monoclinic HfO2, Y_Hf-C_O complex, charge +2, at a 3-fold site of O, C1 symmetry, local vibrational mode: the highest of 2, mainly a stretch of O-C
functional: DFT (r2SCAN)
remark: its lab check passed, but had no case like this
harmonic vibrational frequency: 1076 cm^-1
vibrational frequency in the harmonic approximation with the defect's C labelled as ¹³C rather than ¹²C: 1051 cm^-1
¹⁸O-labelled mode wavenumber in the harmonic approximation (label replacing one ¹⁶O at 1.37 Å from the C of the defect): 1056 cm^-1

single Co adatom at a close-packed step of Au(100)
functional: DFT-PBEsol
remark: the same calculation in r2SCAN+rVV10 missed its lab check on metal adatoms
adsorption energy of the adatom attached to the step from the lower terrace, free-atom reference (negative = bound): -4.166 eV

I-doped wurtzite CdS (P6₃mc) with 6.25% of the S sites replaced by I (1.2×10²¹ cm⁻³), ordered neutral dopants, r2SCAN+rVV10 lattice parameters of the pristine host, spin-orbit coupling neglected
functional: TASK on r2SCAN geometries
remark: the same calculation in HSE06 missed its lab check
calculated Eg(doped) − Eg(undoped), taken between host-like band edges: -0.136 eV

[WO(H2PO4)(OH)2(H2O)2] (solvent: water), distorted octahedral, doublet, ligand bound by 1 phosphoryl O, protonated at phosphoryl O ×2; ligand, in any protonation state: phosphate
functional: ωB97M-V/SMD//B3LYP-D4 with no outer waters
q_IAO(W): 1.92 e
q_IAO(H2PO4 ligand): -0.72 e
mean net charge per inner-sphere water molecule in the intrinsic atomic orbital basis: 0.16 e
mean IAO partial charge on the OH ligands: -0.43 e
IAO-derived charge on the oxo (=O) ligand: -0.66 e
IAO charge on the most positive H: 0.450 e

single F atom inserted into amorphous Ta75Si25, single-cell value, strongest binding site, Ta neighbor distances 2.06/2.18/2.21/2.25 Å, w/o ZPE
functional: RPBE on rescaled r2SCAN geometries
remark: not checked against measurements; a most stable site has a host atom moved to another place, and a lower one may have been missed; a learned potential made the glass
solution energy per atom at the most stable site relative to F2 gas: -2.00 eV

non-crystalline SiO2 with 1 mol of OH per 6 mol of Si (simulation cell Si36O75H6), reaction Si-O + HBr → Si-Br + H-O of one molecule with one Si-O bond, for one representative 1.61 Å Si–O bond, attacked Si coordinated by 4 O, leaving O by 2 Si, Si–O–Si angle 170°
functional: rev-vdW-DF2 on r2SCAN+rVV10 geometries
remark: the same calculation in r2SCAN+rVV10 missed its lab check on reaction energies; the glass is a bond-switching model; the attacked bond doesn't fully break
energy of the product minus that of the free molecule plus the empty glass: 1.19 eV

amorphous In-Ga-Zn oxide (In:Ga:Zn = 5:1:6), In atom (with a share of the trapped electrons; neighbours O at 2.10, 2.29 and 2.31 Å; nearest metal In at 3.26 Å; 1.68 Å from the defect) at an O vacancy with one H 3.2 Å away (charge -1; as H on metal; the missing O was bonded to 1 In, 1 Ga and 1 Zn; the metals nearest to the vacant site are In at 1.7 Å, In at 2.0 Å, In at 2.3 Å, Zn at 2.3 Å and Zn at 3.7 Å)
functional: LAK ΔSCF on r2SCAN geometries
remark: not checked against measurements; a learned potential made the glass; the structure isn't a minimum in HSE06; metals trap two of the electrons, and in HSE06 such forms are almost never as stable as charge +1; without the cell's charged background, about 0.2 eV higher per unit of positive charge
ΔBE(In 3d) relative to the In mean in the defect-free film: -0.27 eV

vapor-phase conversion of Sn(CH3)4 and Si2H6 into SnH(CH3)3 and CH3SiH2SiH3 by exchange of ligands
functional: CCSD(T)//ωB97X-D3(BJ)
remark: not checked against measurements
molar reaction enthalpy ΔrH at T = 298 K: -8.3 kJ mol⁻¹

SiH2I adsorbed on Si-terminated Mo3Si(110) precovered with 8.9 Cl per nm², 1.35 nm² cell
functional: RPBE//rev-vdW-DF2
remark: the same calculation in rev-vdW-DF2 missed its lab check on clean surfaces; the layer rearranges into a higher form than its reference, and a lower one may exist
formation energy taking SiH4(g), HI(g) and H2(g) as reference states: 1.07 eV

Al3Ir (No. 194), free-standing 0.77 nm thick (0001) film, 6-atomic-layer slab, Al-terminated on both sides, unrelaxed spacing of 1.32 Å to the subsurface Al/Ir layer, T = 300 K, transport along [11-20]
functional: PBEsol + non-self-consistent spin-orbit coupling on rescaled r2SCAN geometries
remark: not checked against measurements; run without spin, though it may be magnetic
ballistic Landauer conductance per width: 6.47 G₀/nm
ballistic conductance per unit area: 0.648 ×10¹⁵ S/m²
area-normalized ballistic conductance relative to bulk: 2.43
conductivity relative to bulk at the same constant relaxation time: 2.04

bond cleavage in NH3* yielding NH2* and H* on the (10-15) facet of Ru after preadsorption of 1.8 C5H4Et per nm², slab area 1.69 × 10⁻¹⁴ cm² per cell
functional: rev-vdW-DF2
remark: this method missed its lab check on clean surfaces' barriers; any barrier to entering the layer is left out
transition-state level on the energy profile, with the gas-phase reactant as zero: -0.14 eV

Si3Ti5 (No. 193), Ca_Si center, Δμi ≤ 0 and vacancy E_f ≥ 0 as the only bounds on the rich limits, no limits from other compounds
functional: RPBE on r2SCAN geometries
remark: not checked against measurements
solution energy of Ca under Ti-rich conditions, relative to bulk Ca: 4.03 eV
solution energy of Ca under Si-rich conditions, relative to bulk Ca: 6.03 eV